First-principles data

compound; space group; case; method; cell volume per atom [Å³/atom]
La2AsTe; R-3m; +0.5% equibiaxial strain in (11-20); DFT-LDA; 30.4